compound	space group	method	result	lab value
Al2HgO8P2	I-42m	r2SCAN	mass density 2.97 g cm⁻³; formation energy ΔEcp relative to the most competing phases 44 meV/atom; atomization energy per atom 5.45 eV per atom	-
LiNbN2 (lithium niobium nitride)	P63/mmc	r2SCAN	mass density 5.00 g cm⁻³; formation energy ΔEcp relative to the most competing phases 74 meV/atom; atomization energy per atom 5.47 eV per atom	-
Rb3Eu2H7 (rubidium europium hydride)	I4/mmm	PBE	mass density 3.47 g cm⁻³; formation energy ΔEcp relative to the most competing phases 79 meV/atom; atomization energy per atom 2.13 eV per atom; electronic DOS g(EF) 0.27 per eV per atom	-
(H3O)BPO4(OH)·3H2O	P1	r2SCAN+rVV10	mass density 2.06 g cm⁻³; atomization energy per atom 4.25 eV per atom	-
La2O2Se (lanthanum oxyselenide)	Amm2	PBE	mass density 5.66 g cm⁻³; atomization energy per atom 6.06 eV per atom	-
Cr2CCl2	P63/mmc	r2SCAN+rVV10	mass density 4.18 g cm⁻³; formation energy ΔEcp relative to the most competing phases 141 meV/atom; atomization energy per atom 4.31 eV per atom	-
LiBaAs (lithium barium arsenide)	P-6m2	r2SCAN+rVV10	mass density 4.52 g cm⁻³; formation energy ΔEcp relative to the most competing phases 44 meV/atom; atomization energy per atom 3.45 eV per atom	-
B2 FeTi	-	PBE	mass density 6.68 g cm⁻³; formation energy ΔEcp relative to the most competing phases -124 meV/atom; atomization energy per atom 5.52 eV per atom; electronic DOS g(EF) 0.23 per eV per atom	density 6.5 g/cm³ (298 K, as-cast)